Computed values

gas-phase oxidative addition Ru(COD)(CO)$_2$ + SiH$_2$Cl$_2$ → RuH(SiHCl$_2$)(COD)(CO)$_2$, cod: 1,5-cyclooctadiene
functional: PBE0-D3(BJ)//ωB97X-D3(BJ)
remark: the same calculation in ωB97M-V missed its lab check on activation energies
Δ‡H at 298 K (singlet PES, referenced to separated reactants): -15.5 kJ/mol